[r²SCAN] α-quartz silicon dioxide (space group P3221, #154), vanadium in an interstitial position, in the energetically most favorable arrangement on its migration route (remark: not checked against measurements): relaxation volume (charge +2, Fermi level at the valence band top) = 8.4 Å³, relaxation volume (charge +2, Fermi level at the conduction band bottom) = 38.2 Å³
[HSE06] CuAu-type In0.5Ga0.5As, copper replacing gallium, ordered alloy, lowest-energy configuration for each charge state (remark: not checked against measurements): relaxation volume (charge -2, Fermi level at the valence band top) = -3.8 Å³, relaxation volume (charge -2, Fermi level at the conduction band bottom) = -37.1 Å³, slope of the formation energy with tensile biaxial strain in the (001) plane (charge -2, Fermi level at the valence band top) = 74 meV/%, slope of the formation energy with tensile strain under uniaxial stress along [100] of the tetragonal cell (charge -2, Fermi level at the valence band top) = 36 meV/%
[r²SCAN] diamond cubic Si (space group Fd-3m), Ni on Si's site, in its lowest form at each charge (remark: the spin is unsure): relaxation volume (charge -2, Fermi level at the valence band top) = -7.0 Å³, relaxation volume (charge -2, Fermi level at the conduction band bottom) = -1.3 Å³, slope of the formation energy with tensile biaxial strain in the (001) plane (charge -2, Fermi level at the valence band top, minimum over orientations) = 16 meV/%, slope of the formation energy with tensile biaxial strain in the (001) plane (charge -2, Fermi level at the valence band top, maximum over orientations) = 72 meV/%, slope of the formation energy with tensile strain under uniaxial stress along [110] (charge -2, Fermi level at the valence band top, minimum over orientations) = -35 meV/%, slope of the formation energy with tensile strain under uniaxial stress along [110] (charge -2, Fermi level at the valence band top, maximum over orientations) = 50 meV/%
[r²SCAN] wurtzite AlN (space group P63mc), As on Al's site, in its lowest form at each charge (remark: not checked against measurements): relaxation volume (charge 0) = 7.5 Å³, slope of the formation energy with tensile biaxial strain in the (001) plane (charge 0) = -20 meV/%, slope of the formation energy with tensile strain under uniaxial stress along [100] (charge 0) = -7 meV/%
[r²SCAN] Ni2Si (space group Pnma), F on Si's site: relaxation volume (192-site supercell) = 0.5 Å³, distance from the defect atom to the nearest Ni atom = 2.15 Å, displacement of the F defect atom from the center of its site = 0.37 Å, Bader charge of the F defect atom = -0.75 e
[r²SCAN] IGZO (space group P2/m, #10), vanadium replacing gallium, cation-ordered supercell, global-minimum configuration found per charge state (remark: not checked against measurements): relaxation volume (charge +1, Fermi level at the valence band top) = 3.0 Å³, relaxation volume (charge +1, Fermi level at the conduction band bottom) = 6.2 Å³
[HSE06] zinc-blende ZnS (space group F-43m), O on S's site next to a vacancy of S, in the lowest form on its migration path (remark: a rival form or path lies close; not checked against measurements): relaxation volume (charge 0) = -36.9 Å³
[HSE06] corundum (aluminum oxide), yttrium replacing aluminum, minimum-energy configuration at every charge state (remark: not checked against measurements): relaxation volume (charge 0) = 13.1 Å³, slope of the formation energy with tensile biaxial strain in the (001) plane (charge 0) = -427 meV/%, slope of the formation energy with tensile strain under uniaxial stress along [100] (charge 0) = -150 meV/%
[RPBE] titanium mononitride, complex of indium replacing titanium and a titanium vacancy, in the energetically most favorable arrangement on its migration route (remark: a rival form or path lies close; not checked against measurements): relaxation volume = 4.4 Å³
[DD-r2SCAN] anatase TiO2 (space group I41/amd), vanadium (V, which isn't a vacancy) on Ti's site, in its lowest form at each charge (remark: not checked against measurements): relaxation volume (charge +1, Fermi level at the valence band top) = -1.9 Å³, relaxation volume (charge +1, Fermi level at the conduction band bottom) = -2.2 Å³, slope of the formation energy with tensile biaxial strain in the (001) plane (charge +1, Fermi level at the valence band top) = 52 meV/%, slope of the formation energy with tensile strain under uniaxial stress along [100] (charge +1, Fermi level at the valence band top) = 21 meV/%
[r²SCAN] hafnon (hafnium orthosilicate), tungsten in an interstitial position, in the energetically most favorable arrangement on its migration route (remark: not checked against measurements): relaxation volume (charge +2, Fermi level at the valence band top) = 13.4 Å³, relaxation volume (charge +2, Fermi level at the conduction band bottom) = 21.3 Å³
[DD-r2SCAN] monoclinic HfO2 (space group P21/c), Ca on Hf's site, in its lowest form at each charge (remark: a doubtful state; not checked against measurements): relaxation volume (charge 0) = 5.9 Å³, slope of the formation energy with tensile biaxial strain in the (001) plane (charge 0) = -145 meV/%, slope of the formation energy with tensile strain under uniaxial stress along [100] (charge 0) = -58 meV/%